Computed values

With r2SCAN, from the optical spectrum, we obtain for Ti6CN (space group P-31c) a plasma energy of the free electrons of 1.78 eV.
Calculations on Zr₂Se₃ (space group R3̄) with r2SCAN, from the optical spectrum yield a plasma energy of the free electrons of 2.69 eV.
Calculations on MgZr5N6 (space group P-3m1) with r2SCAN+rVV10, from the optical spectrum yield a plasma energy of the free electrons of 5.39 eV.
Calculations on Hf₃Si₂ (space group P4/mbm) with r2SCAN+rVV10, from the optical spectrum yield a plasma energy of the free electrons of 3.64 eV.
Calculations on Zn₃PtSr₂ (space group Fmmm) with r2SCAN, from the optical spectrum yield a plasma energy of the free electrons of 4.72 eV.
With r2SCAN, from the optical spectrum, we obtain for V₂Ti₂C₃ (space group R3̄m) a plasma energy of the free electrons of 3.52 eV.
Calculations on SnNbTi₂ (space group Cmcm) (wavelength: 633, thickness: 10) with PBEsol, from the optical spectrum yield a plasma energy of the free electrons of 2.93 eV.
Calculations on MoNbTe₄ (space group P6̄m2) (wavelength: 3540, thickness: 10) with r2SCAN, from the optical spectrum yield a plasma energy of the free electrons of 1.98 eV.
With r2SCAN, from the optical spectrum, we obtain for Mn₆ScCa₂Si₆ (space group I4/mmm) a plasma energy of the free electrons of 1.75 eV.
Calculations on SnCu₂ (space group P4/nmm) with r2SCAN, from the optical spectrum yield a plasma energy of the free electrons of 8.09 eV.
Calculations on Ru₆CoSi (space group P4/mmm) with r2SCAN, from the optical spectrum yield a plasma energy of the free electrons of 4.34 eV.
With r2SCAN, from the optical spectrum, we obtain for Sn₇Ir₅ (space group I4mm) a plasma energy of the free electrons of 2.67 eV.
Calculations on InCu₂Y₂ (space group P4/mbm) with r2SCAN, from the optical spectrum yield a plasma energy of the free electrons of 4.02 eV.
Calculations on PrNi (space group Cmcm) with r2SCAN, from the optical spectrum yield a plasma energy of the free electrons of 4.40 eV.
With r2SCAN, from the optical spectrum, we obtain for ThSi2-type yttrium disilicide (space group I4₁/amd) a plasma energy of the free electrons of 5.70 eV.
With r2SCAN, from the optical spectrum, we obtain for W2P3 (space group C2/m) a plasma energy of the free electrons of 2.89 eV.
With r2SCAN, from the optical spectrum, we obtain for Al₃Co₄Ge (space group Pmmm) a plasma energy of the free electrons of 4.35 eV.
Calculations on ordered Zr₀.₅Ti₀.₅Te₂ (space group P2/m) with r2SCAN+rVV10, from the optical spectrum yield a plasma energy of the free electrons of 2.28 eV.
With r2SCAN, from the optical spectrum, we obtain for Al₂Cu₅Pd (space group P4/mmm) a plasma energy of the free electrons of 6.94 eV.
With r2SCAN+rVV10, from the optical spectrum, we obtain for Ti2Zn3Al3 (space group Pmmm) a plasma energy of the free electrons of 4.82 eV.
Calculations on Cu₄LaGeP₂ (space group P4/nmm) with r2SCAN, from the optical spectrum yield a plasma energy of the free electrons of 4.55 eV.
Calculations on Co2TiGe (space group F-43m) with r2SCAN, from the optical spectrum yield a plasma energy of the free electrons of 1.88 eV.
Calculations on orthorhombic perovskite calcium ruthenium trioxide (wavelength: 633, thickness: 10) with r2SCAN, from the optical spectrum yield a plasma energy of the free electrons of 2.51 eV.
With r2SCAN, from the optical spectrum, we obtain for Zr₃GeO (space group Cmcm) a plasma energy of the free electrons of 3.01 eV.